Computed values

compound, case, functional, remark, result
"freestanding ZrO2 membrane with (100) faces and 8 cation layers, derived from the tetragonal P42/nmc polymorph", "hkl in the 3.6 × 3.6 × 5.2 Å cell setting, O → 2 F substitution at a coverage of 2 per 37 Å² on each surface", r2SCAN+rVV10, not checked against measurements, "mean cation Bader charge QB in cation layer 1 from the surface, averaged over the upper and lower faces 2.71 e; mean cation Bader charge QB in cation layer 2 from the surface, averaged over the upper and lower faces 2.72 e; mean cation Bader charge QB in cation layer 3 from the surface, averaged over the upper and lower faces 2.69 e; mean cation Bader charge QB in cation layer 4 from the surface, averaged over the upper and lower faces 2.69 e"
unsupported (001) nanosheet comprising 4 cationic layers of m-HfO2 (P21/c), "per face and per 26 Å² cell: 2 O exchanged, each for 2 F", r2SCAN+rVV10, not checked against measurements, "mean cation Bader charge QB in cation layer 1 from the surface, averaged over the upper and lower faces 2.74 e; mean cation Bader charge QB in cation layer 2 from the surface, averaged over the upper and lower faces 2.65 e"
a free-standing (001) film of 8 cation layers cut from polar orthorhombic (Pca21) Hf0.5Zr0.5O2, "polar axis c, Hf and Zr in alternate planes, in-plane lattice relaxed, with areas as cut, bare, faces named by its polarization as cut", r2SCAN+rVV10, "not checked against measurements; the film left that phase as it relaxed, and what it became depends on the search", mean cation Bader charge QB in cation layer 1 from the positively polarised surface 2.61 e; mean cation Bader charge QB in cation layer 2 from the positively polarised surface 2.64 e; mean cation Bader charge QB in cation layer 3 from the positively polarised surface 2.65 e; mean cation Bader charge QB in cation layer 4 from the positively polarised surface 2.65 e; mean cation Bader charge QB in cation layer 5 from the positively polarised surface 2.65 e; mean cation Bader charge QB in cation layer 6 from the positively polarised surface 2.65 e